Compound  Case  Method  IAO charge on Mg [e]  Intrinsic atomic orbital charge on the hydrogen sulfate ligand [e]  Mean IAO partial charge on the H₂O ligands [e]  Most positive IAO partial charge among the hydrogen atoms [e]
[Mg(HSO<sub>4</sub>)(H<sub>2</sub>O)<sub>5</sub>]⁺(aq)  octahedral, singlet, ligand bound by 1 sulfuryl O, protonated at sulfuryl O; ligand, in any protonation state: sulfate  ωB97M-V/SMD//B3LYP-D4 with no outer waters  1.66  -0.94  0.06  0.441